Computed values

[optB88-vdW//r2SCAN+rVV10] SiOCH model surface of methylated a-SiO₂ (2.8 Si-CH₃/nm², 1.4 OH/nm²), reaction O-H* + Hf(OiPr)4 → O-Hf(OiPr)3* + iPrOH (Hf(OiPr)4 = tetraisopropoxohafnium), 1.45 nm² surface unit cell (remark: not checked against measurements; one patch of a glass that a learned potential made; the slab may have a lower form): reaction energy before product desorption, relative to the separated reactants = -2.07 eV, reaction energy to the fully separated products, referenced to the separated reactants = -0.98 eV, desorption energy E_des of the gas-phase product = 1.09 eV
[rev-vdW-DF2//r2SCAN+rVV10] bare Pt(111), HfI4 adsorbed, 1.07 nm² cell (remark: this method missed its lab check on desorption; its electronic state is in doubt): molecular E_ads, negative for exothermic adsorption = -3.73 eV
[r2SCAN on r2SCAN+rVV10 geometries] clean α-Al₂O₃(0001) slab, C atom (bonded to H, 2 C and N; one of 2 alike) of intact adsorbed SiH3(NiPr2), 0.73 nm⁻² coverage (remark: at best metastable, as a reacted form is lower): Bader charge on C in the ground state = 0.26 e, net Bader charge of the core-ionized carbon atom, core-hole charge included = -0.77 e, change in adsorbate Bader electron population from the ground state to the core-hole state (overestimates electron transfer) = 0.09, difference between the highest and lowest initial-state C 1s shifts of like atoms = 0.08 eV
[a mean-field microkinetic model on rev-vdW-DF2 (worse than guessing on published processes)] rhodium thermal ALD on Rh(111), metal precursor [RhCl(CO)₂]2, co-reactant CH₃CH₂OH, doses: 10 Pa for 2 s then 100 Pa for 10 s, with 5 s purges (remark: this model missed its lab check; the model has no sink for the precursor's carbon, so any that stays limits growth; by-products leave only because the model's crowding weakens their binding; unlimited, CVD-like growth from an endless supply of gas): net GPC (Rh, 300 °C) = 4.8 atoms/nm²
[optB86b-vdW on r2SCAN geometries] RuAl [Pm-3m], Pd migration by the vacancy mechanism, on Ru's site, paired with a vacancy of Ru, rich limits set by the pure elements or spontaneous vacancies, ignoring other compounds (remark: the same calculation in r2SCAN missed its lab check; diffusion in real samples may be far faster): activation energy of diffusion with equilibrium vacancies, Ru-rich = 3.84 eV, activation energy of diffusion with equilibrium vacancies, Al-rich = 2.59 eV
[transition-state theory on rev-vdW-DF2//r2SCAN+rVV10] TiN(111) surface with a full O monolayer at bulk-continuation N sites, one in three O present as O-H, tetrakis(dimethylamido)zirconium adsorbed, 10 Pa gas pressure, 0.93 nm² cell (remark: not checked against measurements; a lower, reacted state exists): lg θ_eq for molecular adsorption at 250 °C, with no reactions considered = -9.9
[DFT-r2SCAN] 4H-SiC, Cᵢ-Nᵢ associate, 4H polytype, charge +1, Cs symmetry, local vibrational mode: the 5th highest of 5, in a phonon gap (remark: its lab check passed, but had no case like this): Δω_harm (¹⁴N → ¹⁵N at the defect N) = -7.9 1/cm, harmonic isotope shift for ²⁸Si → ³⁰Si at a nearby Si atom = -4.0 1/cm
[DFT-r2SCAN] amorphous multicomponent oxide with In, Ga and Zn cations in a mole ratio of 2:1:1, O atom (bonded to 2 In and 2 Zn; 2.80 Å from the defect) at an O vacancy (charge +2; the missing O was bonded to 2 In and 1 Ga; nearest metals In at 2.2 Å, Ga at 2.7 Å, Zn at 2.7 Å, In at 2.7 Å and Zn at 3.0 Å) (remark: not checked against measurements; a learned potential made the glass; without the cell's charged background, about 0.2 eV higher per unit of positive charge; with the core hole its sign may differ): O 1s BE shift (initial state only) vs. mean O BE of the defect-free film = 0.87 eV, initial-state O 1s core-level shift (CLS) from the same atom's binding energy in the pristine structure = 0.65 eV